crystal, method, remark, result
Ru(0001) with adsorbed RuCl4, rev-vdW-DF2, -, ΔZPE of adsorption 0.03 eV; net atoms-in-molecules (AIM) charge of the adsorbate -1.13 e; work function change upon adsorption at one adsorbate per 1.02 nm² -0.20 eV; top harmonic vibrational frequency of the adsorbed species 282 1/cm
Mo(110) with adsorbed AlF3, rev-vdW-DF2, -, ΔZPE of adsorption 0.01 eV; net atoms-in-molecules (AIM) charge of the adsorbate -0.48 e; work function change upon adsorption at one adsorbate per 1.12 nm² 0.66 eV; top harmonic vibrational frequency of the adsorbed species 823 1/cm
adsorbed SiI4 on Si-terminated tetragonal MoSi2(112), rev-vdW-DF2, "an adsorbate has partly split; some starts fell apart, so it may be short-lived", ΔZPE of adsorption -0.02 eV; net atoms-in-molecules (AIM) charge of the adsorbate -0.73 e; work function change upon adsorption at one adsorbate per 1.24 nm² 0.33 eV; top harmonic vibrational frequency of the adsorbed species 284 1/cm
Rh(111) with adsorbed CH3C(O)NCH2, rev-vdW-DF2, -, ΔZPE of adsorption 0.05 eV; net atoms-in-molecules (AIM) charge of the adsorbate -0.47 e; work function change upon adsorption at one adsorbate per 1.01 nm² -1.01 eV; top harmonic vibrational frequency of the adsorbed species 3070 1/cm